Calculated properties

Within r2SCAN meta-GGA, Ba4Sb6O19 (I23) is found to have an elastic stiffness constant C11 of 205 GPa, an elastic stiffness constant C12 of 51.4 GPa and an elastic stiffness constant C44 of 48.3 GPa.
Within r2SCAN meta-GGA, Ca2BN2 (I4/mmm) is found to have an elastic stiffness constant C11 of 90.4 GPa, an elastic stiffness constant C12 of 88.5 GPa, an elastic stiffness constant C13 of 34.4 GPa, an elastic stiffness constant C33 of 85.9 GPa, an elastic stiffness constant C44 of 12.6 GPa and an elastic stiffness constant C66 of 55.7 GPa.
In6Se7 (P21/m) was studied in r2SCAN+rVV10, where its elastic stiffness constant C11 equals 72.7 GPa, its elastic stiffness constant C12 equals 28.7 GPa, its elastic stiffness constant C13 equals 29.0 GPa, its elastic stiffness constant C22 equals 82.5 GPa, its elastic stiffness constant C23 equals 28.5 GPa and its elastic stiffness constant C33 equals 57.4 GPa.
Within r2SCAN meta-GGA, Ca2AuN (R-3m) is found to have an elastic stiffness constant C11 of 110 GPa, an elastic stiffness constant C12 of 36.0 GPa, an elastic stiffness constant C13 of 37.6 GPa, an elastic stiffness constant C33 of 108 GPa, an elastic stiffness constant C44 of 32.7 GPa and an elastic stiffness constant C14 of 10.0 GPa.